First-principles data

According to r2SCAN meta-GGA, LaCoN$_3$ (space group C2/m) has an effective mass of electrons along the crystallographic b axis of 1.5 m0, an electron effective mass in a direction tilted 3 degrees from the perpendicular to the ab plane of 1.7 m0 and an electron effective mass in a direction tilted 3 degrees from the a axis of 3.0 m0. At the r2SCAN+U+rVV10 level, TlZnCrCl$_6$ (space group P312) shows a m$_e$* in the ab plane of 7.6 m0 and an electron effective mass m$_e$* along the c direction of 5.8 m0. At the r2SCAN meta-GGA level, Li$_2$Ga$_2$Se$_3$S (space group C2) shows a m$_e$* (6° from [10$\bar{1}$]) of 0.31 m0, an effective mass of electrons along the crystallographic b axis of 0.33 m0 and an electron effective mass in a direction tilted 25 degrees from the perpendicular to the ab plane of 0.34 m0. According to r2SCAN+rVV10, CaAg$_2$SiTe$_4$ (space group I$\bar{4}$2m) has a m$_e$* in the ab plane of 0.99 m0 and an electron effective mass m$_e$* along the c direction of 0.81 m0. According to r2SCAN+rVV10, Na$_2$TlHoI$_6$ (space group R3) has a m$_e$* in the ab plane of 1.2 m0 and an electron effective mass m$_e$* along the c direction of 1.1 m0. At the r2SCAN+rVV10 level, HgIF (space group P2$_1$/m) shows an effective mass of electrons along the crystallographic b axis of 0.18 m0, an electron effective mass at 19° from the c axis of 0.23 m0 and a m$_e$* at 19° from the (100) plane normal of 0.47 m0. According to r2SCAN meta-GGA, Ga$_2$P$_3$O$_9$F$_3$ (space group P6$_3$/m) has a m$_e$* in the ab plane of 0.59 m0 and an electron effective mass m$_e$* along the c direction of 0.51 m0. At the r2SCAN meta-GGA level, lambda-PrBO$_3$ shows an electron effective mass along [100] of 1.1 m0, an effective mass of electrons along the crystallographic b axis of 2.0 m0 and an electron effective mass m$_e$* along the c direction of 6.0 m0. At the r2SCAN+rVV10 level, TlBrF$_2$ (space group C2/m) shows a m$_e$* (3° from [101]) of 0.26 m0, an effective mass of electrons along the crystallographic b axis of 0.41 m0 and a m$_e$* (9° from [10$\bar{1}$]) of 0.72 m0. At the r2SCAN+U level, In3UI2Cl6 (space group C2/m) shows a m$_e$* (13° from [10$\bar{1}$]) of 0.29 m0, an effective mass of electrons along the crystallographic b axis of 0.80 m0 and an electron effective mass in a direction tilted 33 degrees from the perpendicular to the ab plane of 12 m0. According to r2SCAN+U, V$_7$O$_{13}$ (space group P1) has a conduction-band effective mass at 6° to the b direction of 2.8 m0 and a m$_e$* at 7° from the (100) plane normal of 12 m0. According to r2SCAN+rVV10, RbCrP2Se5S2 (space group C2) has an effective mass of electrons along the crystallographic b axis of 2.0 m0, a m$_e$* (10° from [10$\bar{1}$]) of 5.3 m0 and a m$_e$* (8° from [101]) of 11 m0.